TlHg₂InF₈ (thallium mercury indium fluoride) in P1̄ / hybrid DFT (HSE06) / computed minimum direct band gap: 3.45 eV / computed band gap with SOC: 2.81 eV / computed direct band gap with SOC: 3.43 eV
Ba-Sr-Pt compound BaSr₃Pt in Pmn2₁ / r²SCAN+rVV10 / orbital-resolved DOS at EF for Ba 5d (eV⁻¹ per Ba atom): 0.85 / orbital-resolved DOS at EF for Sr 4d (eV⁻¹ per Sr atom): 0.45 / orbital-resolved DOS at EF for Pt 5d (eV⁻¹ per Pt atom): 0.042